DFT results

r2SCAN meta-GGA predicts that Cs1 H1 I2 (I4/mcm) (remark: without LO-TO splitting) has a highest zone-center phonon of 760 cm⁻¹.
DFT (PBEsol) gives Sr2ZrO3F2 (P4/nmm) (on the lattice of Sr2TiO3F2) (remark: without LO-TO splitting) a highest zone-center phonon of 791 cm⁻¹.
PET-OMat-S (machine-learned potential) gives ordered SrZn0.5Cd1.5SnSi (C2) (remark: without LO-TO splitting) a highest zone-center phonon of 296 cm⁻¹.
DFT (PBEsol) predicts that Rb1 Rh1 Te2 (R-3m) (remark: without LO-TO splitting) has a highest zone-center phonon of 199 cm⁻¹.
PET-OMat-S (machine-learned potential) gives Zn4SeTe3 (R3m) (remark: without LO-TO splitting) a highest zone-center phonon of 208 cm⁻¹.
r2SCAN meta-GGA gives Ca1 Ge1 Mg1 (P6_3/mmc) (remark: without LO-TO splitting) a highest zone-center phonon of 307 cm⁻¹.
r2SCAN meta-GGA predicts that Al4 Fe1 Ti3 (P4/mmm) (remark: without LO-TO splitting) has a highest zone-center phonon of 372 cm⁻¹.
HSE06+D3(BJ) predicts that Bi1 Cl1 Se1 (P2_1/m) (remark: without LO-TO splitting) has a highest zone-center phonon of 195 cm⁻¹.
rVV10 predicts that CH2As4 (Pm) (remark: without LO-TO splitting) has a highest zone-center phonon of 2974 cm⁻¹.
DFT (PBEsol) gives As1 Bi1 Mg2 Sr1 (P3m1) (remark: without LO-TO splitting) a highest zone-center phonon of 252 cm⁻¹.
HSE06 hybrid DFT predicts that ordered Pb2CdS1.5Se1.5 (C2/m) (remark: without LO-TO splitting) has a highest zone-center phonon of 212 cm⁻¹.
rVV10 gives As1 In1 S3 (C2/m) (at the lattice parameters of InSbS3) (remark: without LO-TO splitting) a highest zone-center phonon of 312 cm⁻¹.
DFT (PBEsol) predicts that Cr1 In4 (Im-3m) (remark: without LO-TO splitting) has a highest zone-center phonon of 270 cm⁻¹.
r2SCAN meta-GGA predicts that δ-AuSn (P6_3/mmc) (remark: doubtful: the k-mesh, or the interpolation on it, may be too coarse; without LO-TO splitting) has a highest zone-center phonon of 158 cm⁻¹.
DFT (PBEsol) gives N1 Nb1 (I4_1md) (remark: without LO-TO splitting) a highest zone-center phonon of 586 cm⁻¹.
r2SCAN meta-GGA gives Al2 Ga1 N3 (Cmc2_1) (remark: without LO-TO splitting) a highest zone-center phonon of 735 cm⁻¹.
DFT (PBEsol) predicts that Cu1 P3 Si2 (Imm2) (remark: without LO-TO splitting) has a highest zone-center phonon of 516 cm⁻¹.
PET-OMat-S (machine-learned potential) gives Ag1 Pd5 Ta4 (Cmmm) (remark: without LO-TO splitting) a highest zone-center phonon of 192 cm⁻¹.
r2SCAN meta-GGA gives Al2 As4 Sr3 (C2/c) (-0.75% isotropic strain within the (100) plane) (remark: without LO-TO splitting) a highest zone-center phonon of 351 cm⁻¹.
DFT (PBEsol) gives GaAsO4 (I-4) (remark: without LO-TO splitting) a highest zone-center phonon of 883 cm⁻¹.
DFT (PBEsol) gives Ag2 Au1 Mg3 Pd6 (C2/m) (remark: without LO-TO splitting) a highest zone-center phonon of 253 cm⁻¹.
r2SCAN meta-GGA predicts that As4 Ir1 Ni1 Ru2 Sr2 (C222) (-3.6% isotropic strain within the (010) plane) (remark: without LO-TO splitting) has a highest zone-center phonon of 302 cm⁻¹.
SevenNet-l3i5 (machine-learned potential) predicts that Y6BiO12 (R-3) (remark: without LO-TO splitting) has a highest zone-center phonon of 617 cm⁻¹.
PET-OMat-S (machine-learned potential) gives Au1 Ti1 Zr2 (P4/mmm) (+1.6% (100) biaxial strain, out-of-plane dimension fixed) (remark: without LO-TO splitting) a highest zone-center phonon of 225 cm⁻¹.
PET-MAD-S 1.6 (machine-learned potential) predicts that Al1 C1 Nb2 (R-3m) (+1.5% isotropic strain within the (0001) plane) (remark: without LO-TO splitting) has a highest zone-center phonon of 618 cm⁻¹.
PET-OMAD-S (machine-learned potential) predicts that Ag2 Cu1 Sb1 Te4 (I-42m) (uniaxial ε_[100] = +2%, ε⊥ = 0) (remark: without LO-TO splitting) has a highest zone-center phonon of 168 cm⁻¹.
HSE06 hybrid DFT predicts that ordered LiIn0.5Al0.5SSe (P1) (remark: without LO-TO splitting) has a highest zone-center phonon of 428 cm⁻¹.
MACE-MPA-0 (machine-learned potential) gives Co4Si (I4/m) (-1.5% uniaxial strain along [001]) (remark: without LO-TO splitting) a highest zone-center phonon of 267 cm⁻¹.
PET-MAD-S 1.6 (machine-learned potential) predicts that Hf1 O2 (P4_2/nmc) (remark: without LO-TO splitting) has a highest zone-center phonon of 685 cm⁻¹. When Hf1 O2 (monoclinic, P21/c) is measured, the highest zone-centre phonon is 774 cm⁻¹ (highest Raman-active mode, Raman spectroscopy).
r2SCAN meta-GGA gives Bi1 V1 Zr1 (I4/mmm) (at the lattice parameters of ZrVSb) (remark: without LO-TO splitting) a highest zone-center phonon of 292 cm⁻¹.
PET-OMAD-S+D3(BJ) (machine-learned potential) predicts that Cs1 Li2 Rb1 Se4 Ti1 (P2) (remark: without LO-TO splitting) has a highest zone-center phonon of 459 cm⁻¹.
r2SCAN meta-GGA predicts that Ga1 O1 (Imm2) (remark: without LO-TO splitting) has a highest zone-center phonon of 645 cm⁻¹.